First-principles data

[AM05] CoCuSn₂ in P6̄m2, V_Co⁰ defect, 32-atom cell, from the pure elements (remark: doubtful: it includes the strain energy of another functional's geometry): defect formation enthalpy ΔHf = 0.49 eV
[r2SCAN+D3(BJ)] AlTe in C2/m: mean interlayer spacing ⟨d⟩ = 7.797 Å
[HSE12s] La₂O₆RuSr in R3̄: theoretical widest gap in the density of states around EF = 2.654 eV, theoretical energy separation between the highest filled and lowest empty states = 2.654 eV, maximum local spin moment = 1.702 μB
[DFT-PBEsol] CoMoNi (112̄0) surface in P3m1, 6.5 Å film: mean distance to the closest neighbouring atom = 2.396 Å, distance between the top and bottom atomic planes of the slab = 5.228 Å, shortest interatomic distance = 2.318 Å
[DFT (LDA)] PtTe, (101) film, about 14 Å thick: average DOS within approximately ±0.2 eV of the Fermi level = 0.125 states/eV per atom
[DFT-r2SCAN] cesium hexachlorocerate(IV) in Fm3̄m, (111) face, 6.1 Å film: ionisation energy = 7.36 eV
[DFT-r2SCAN] BiLa₂Pd₄Sb₃ in P4̄m2: a-axis length = 4.697 Å, cell length c = 10.62 Å
[MACE-MPA-0 (machine-learned potential)] Cu₂FeSc₈ in C2/m: cell volume per atom = 20.1 Å3/atom
[r2SCAN+rVV10] Co2Pd3Ni4 in C2/m, (001) surface, 11.0 Å film (remark: doubtful: it includes the strain energy of another functional's geometry): surface energy per unit area = 2.36 J/m^2
[MACE-MPA-0 (machine-learned potential)] AgBrCl₃Cs₂Li in Pmm2: cell volume per atom = 33.2 Å3/atom
[DFT-HSE06] CsScUSe5 in Cmcm: average DOS within approximately ±0.4 eV of the Fermi level = 0.000 states/eV per atom, maximum local spin moment = 1.937 μB
[DFT-PBEsol] thallium(III) selenide in P1̄, S_Se defect (site 2 of 2), 1 in 18: a-axis length = 6.265 Å, b lattice parameter = 6.845 Å, cell length c = 7.377 Å, mean distance between the dopant and its 2 nearest neighbours = 2.316 Å, change in average atomic volume = -0.045 %
[optB88-vdW] MoReS₃Se in Cm, sheet, 1 layer (remark: doubtful): workfunction = 4.20 eV
[DFT-HSE06] Al₅CoNb in P4/mmm, Fe_Co defect, 1 in 4: average DOS within approximately ±0.4 eV of the Fermi level = 0.368 states/eV per atom
[DFT-PBEsol] ordered Zr₁.₅Ti₁.₅Sn in Pm: average DOS within approximately ±0.4 eV of the Fermi level = 1.041 states/eV per atom, Ti₃Sn–Zr₃Sn mixing energy (Pmmn endmembers as reference) = 33.08 meV atom⁻¹
[DFT-HSE06] CdS₂Sn (112̄0) surface in P6₃mc, 6.0 Å film: surface energy per unit area = 0.20 J/m^2
[PBEsol+DMFT] Co₈MoNb₃ in P3m1: maximum dynamically screened moment of a d shell in the paramagnetic state = 0.438 μB, highest instantaneous on-site magnetic moment of the d electrons = 1.827 μB
[DFT-PBEsol] Hf5CoZn4 in P4/mmm (remark: without LO-TO splitting): ω_max(Γ) = 181 cm⁻¹
[optB88-vdW] S₃SeSnZr in P3m1, Pb_Sn defect (site 1 of 2), 1 in 6 (remark: doubtful: it includes the strain energy of another functional's geometry): energy of substitution = 1.20 eV
[DFT-r2SCAN] MgO₈Rh₃Zn₂ in R3̄m: average DOS within approximately ±0.4 eV of the Fermi level = 0.439 states/eV per atom
[EAM (force field)] Ag₁₀Cu₅Fe in I4mm, far pair: energy change ΔE on forming the pair from isolated defects = -0.016 eV
[DFT-PBEsol] In₃Se₄ (010) surface in C2/m, 9.9 Å film (remark: doubtful: a missing or small moment may come from starting with too little spin, or none): average DOS within approximately ±0.2 eV of the Fermi level = 0.111 states/eV per atom
[DFT-r2SCAN] CoNi3Al3 in Imm2, (100) surface, 4.0 Å film: workfunction = 4.29 eV
[PBEsol+D3] I₄P₃SbZn₄ in Cm: E_f = -0.43 eV/atom